DFT results

1. Th7Co4Ge3Si6 [P-6, no. 174]: r2SCAN net magnetization 0.00 μ_B/atom
2. K3NaMg6Sn2O12 [C2/m, no. 12], (001) surface: band alignment in G0W0 (on r2SCAN's bands) (remark: about 3.7 eV more on a face of like energy) IP (G0W0, most stable surface) 2.94 eV, G0W0 electron affinity -3.31 eV
3. CaMn3O4 [Pm-3m]: r2SCAN+U cell volume per atom 11.6 Å3/atom
4. Lu2OF4 [P4_2/m, no. 84]: r2SCAN net magnetization 0.00 μ_B/atom
5. FeNi3 [P4/mmm, no. 123]: r2SCAN net magnetization 1.24 μ_B/atom; vs lab value: Fe0.25Ni0.75 (Pm-3m): saturation moment per atom = 1.22 μB (single crystal, 300 K, atomically ordered, volume magnetization)
6. tetragonal arsenic anhydride: DD-r2SCANH with spin-orbit coupling smallest vertical gap relative to the band gap Eg, both from DD-r2SCANH 0.00 eV
7. TlMg4Te30O65 [P1]: r2SCAN calculated density 5.81 g cm⁻³, E_hull (compound itself excluded from the hull) 13 meV atom⁻¹, cohesive energy 3.84 eV/atom
8. LaNbO3 [Pnma, no. 62], (210) surface: r2SCAN γ_surf 1.02 J m-2
9. Ti6Sn4W3MoO32 [P1, no. 1]: HSE06 calculated Eg (direct) 3.59 eV, calculated Eg^SOC 3.51 eV
10. PbMnO3 (lead manganite) [R-3, no. 148]: r2SCAN net magnetization 0.00 μ_B/atom
11. LaGaTe2 [P2_1/m, no. 11]: r2SCAN E_f -1.25 eV/atom
12. La4Ga3IrO12 [P2_1/c, no. 14]: r2SCAN cell volume per atom 12.1 Å3/atom
13. Rb2CaSnO4 [Pbcm]: r2SCAN+rVV10 net magnetization 0.00 μ_B/atom
14. CoRuP2 [P21/m]: r2SCAN K0 208 GPa
15. Li2ZnGeSe2S2 [Pc, no. 7]: r2SCAN+rVV10 E_f -0.96 eV/atom
16. Tl2CS3 [Cmcm], (112) surface: r2SCAN+rVV10 IP 4.37 eV
17. Sr2NiBON [P4/nmm, no. 129], (001) surface, spin-restricted: r2SCAN+rVV10 γ_surf 0.72 J m-2
18. tetragonal perovskite lead(II) titanate: r2SCAN for the defects, against the other code's G0W0 band edges p-type pinning level above the G0W0 valence band edge 0.64 eV, E_CBM(G0W0) − EF at the n-type doping limit 0.58 eV
19. Li7CuAl8O16 [R-3m]: HSE06 E_f -2.71 eV/atom
20. ZnBe3Se4 [Amm2, no. 38], face: (1 2 4): a search for surface states (r2SCAN+rVV10) calculated combined extension of occupied and unoccupied surface states into the gap 0.25 eV, calculated band gap narrowing due to occupied surface states 0.00 eV, calculated energy depth to which empty surface states extend into the bandgap 0.25 eV
21. L12 MnNi3 [Pm-3m]: r2SCAN calculated density 8.59 g cm⁻³, E_hull (compound itself excluded from the hull) -33 meV atom⁻¹, cohesive energy 4.50 eV/atom, DOS at the Fermi level 0.44 per eV per atom
22. Mg2BeAsCl3 [P-3m1]: r2SCAN calculated density 2.73 g cm⁻³, E_hull (compound itself excluded from the hull) 12 meV atom⁻¹, cohesive energy 3.52 eV/atom
23. Pt2ZnAl2Si [I-42d]: r2SCAN K0 148 GPa
24. Hf4CN [R-3m, no. 166]: r2SCAN calculated density 12.89 g cm⁻³, E_hull (compound itself excluded from the hull) 57 meV atom⁻¹, cohesive energy 7.33 eV/atom, DOS at the Fermi level 0.56 per eV per atom
25. Fe8SnSe18 [P-1]: HSE06 calculated Eg (direct) 0.83 eV
26. NaCu9 [P4/nmm, no. 129]: r2SCAN cell volume per atom 14.1 Å3/atom
27. scheelite lanthanum orthoniobate, (001) surface: r2SCAN γ_surf 0.80 J m-2
28. Zr30NiIn4CBi18 [P31m, no. 157], (10-10) surface, spin-restricted: r2SCAN γ_surf 0.96 J m-2
29. KLaTa2O7 [P4_122, no. 91]: PBEsol calculated energy band gap 1.75 eV
30. ScZrFeAl3 [R3m, no. 160], (11-23) surface: r2SCAN γ_surf 1.70 J m-2
31. LiCdZn7GaSe8S2 [P2/m]: HSE06 calculated Eg (direct) 1.97 eV
32. MgZnSi2P4 [I-4, no. 82]: an optimally tuned hybrid with spin-orbit coupling calculated energy band gap 2.16 eV